Computed values

Formula & Symmetry & System & Theory & Result & expt. \\
\hline
MgInF5 & Immm & - & hybrid DFT (HSE06) & calculated smallest direct gap 6.530 eV & - \\
C$_{34}$H$_{26}$ & P$\bar{1}$, No. 2 & under an applied pressure of 0.5 GPa & rVV10 & calculated smallest direct gap 1.853 eV & - \\
C10H6Tl2F4N4 & C2/m & at 4 GPa & HSE06+D3(BJ) & calculated smallest direct gap 2.987 eV & - \\
In$_{3}$AlSbP$_{2}$As & Ima2, No. 46 & (001) in-plane biaxial strain of +1% & hybrid DFT (HSE06) & calculated smallest direct gap 0.723 eV; energy difference ΔE with respect to the unstrained lattice 1.528 meV per atom; ⟨σ$_{∥}$⟩ (tension positive) 0.894 GPa & - \\
alpha-As2Te3 & C2/m & +4.5% shear strain between [001] and [010] & r2SCAN+D3(BJ) & calculated smallest direct gap 0.542 eV & unstrained As2Te3 (monoclinic, C2/m): band gap 1.0 eV (0 K) \\
SrScAgSSe$_{2}$ & Cmcm, No. 63 & - & evGW@r2SCAN & calculated smallest direct gap 3.131 eV & - \\
Ra$_{2}$SH$_{2}$ & I4/mmm, No. 139 & - & DFT-PBEsol & calculated smallest direct gap 2.172 eV & - \\
C$_{4}$H$_{4}$Cl$_{2}$ & P$\bar{1}$, No. 2 & under an applied pressure of 6 GPa & sX-LDA & calculated smallest direct gap 2.473 eV & - \\
RbKCl2F12 & R-3 & +2% biaxial strain in the (11-20) plane & M06-2X & calculated smallest direct gap 7.509 eV & - \\
C$_{12}$H$_{28}$NiP$_{2}$Se$_{4}$ & P2$_{1}$/c, No. 14 & under an applied pressure of 1.5 GPa & optB88-vdW & calculated smallest direct gap 1.008 eV & - \\
Cs$_{2}$CdS$_{2}$ & Ibam, No. 72 & - & hybrid DFT (HSE06) & calculated smallest direct gap 3.296 eV & - \\
CdBi$_{2}$S$_{4}$ & C2/m, No. 12 & - & hybrid DFT (HSE06) & calculated smallest direct gap 2.335 eV; direction-averaged hole mass m$_{h}$ (harmonic mean) 0.804 m_e & - \\